When zinc-blende AlP [F-43m] (-1.6% biaxial strain in the (111) plane) is calculated with PBEsol, the harmonic mean of the directional hole effective masses is 0.353 mₑ, the strain energy is 6.265 meV atom⁻¹ and the mean in-plane stress (negative in compression) is -3.102 GPa.
When Ag6MnO4 [P63mc] (on the lattice of Na6MnO4) is calculated with PBEsol (remark: doubtful), the DOS near E<sub>F</sub> (about ±0.4 eV) is 0.186 states/eV per atom.
When tetragonal Ba<sub>2</sub>FeNbO<sub>6</sub> [P4/mmm, tetragonal] ((110) plane strained biaxially by +1.6%, remaining dimensions unchanged) is calculated with CHGNet 0.3.0 (machine-learned potential), the strain energy is 6.082 meV atom⁻¹ and the mean in-plane stress (negative in compression) is 4.350 GPa.
We ran PBEsol on Na2CoPbO4 [C2/m] and found that its computed E<sub>g</sub> is 0.00 eV.
Measurements on InN (Fm-3m) find a bulk modulus of 163 GPa (rock-salt, high-pressure phase, zero-pressure value, energy-dispersive XRD). We ran PBEsol on rock-salt InN [Fm-3m, cubic] and found that its compression modulus is 173 GPa.
We ran r2SCAN on tetragonal ordered Ge<sub>0.25</sub>Si<sub>0.75</sub> [P-4m2, tetragonal] (+1.5% equibiaxial strain in (100)) and found that its computed E<sub>g</sub> is 0.45 eV.
We ran SevenNet-0 (machine-learned potential) on TiTaAl2 [Pmmm] (at 1.5 GPa) and found that its softest optical mode frequency at q = 0 (negative if unstable) is 81.10 1/cm.
We ran PBE on high quartz (SiO<sub>2</sub>) (-2% equibiaxial strain in (0001)) and found that its strain along the (0001) plane normal is 2.326 %.
In the lab, CdCl2 (R-3m) shows a refractive index of 1.85 (at 589 nm, middle principal value). We ran PBE+D2 on rhombohedral CdCl<sub>2</sub> [R-3m, rhombohedral] and found that its one-third of the trace of the high-frequency dielectric tensor is 3.495, its mean long-wavelength refractive index is 1.870 and its birefringence Δn (n<sub>e</sub> − n<sub>o</sub>) is -0.169.
When rhombohedral ordered ScGa<sub>0.5</sub>Al<sub>0.5</sub>O<sub>3</sub> [R3, rhombohedral] (under an applied pressure of 7.5 GPa) is calculated with PBEsol, the atomic volume is 9.8 Å³/atom.
When hexagonal KS [P-62m, hexagonal] is calculated with AM05, the harmonic mean of the directional hole effective masses is 1.800 mₑ.
When trigonal Ga<sub>2</sub>Al<sub>3</sub>BAs<sub>6</sub> [P3m1, trigonal] is calculated with PET-OMAD-S (machine-learned potential), the Hill shear modulus is 38.64 GPa, the VRH-averaged elastic modulus E is 98.65 GPa, the C<sub>11</sub> is 124.3 GPa, the C<sub>12</sub> is 52.96 GPa, the C<sub>13</sub> is 36.97 GPa and the C<sub>33</sub> is 161.0 GPa.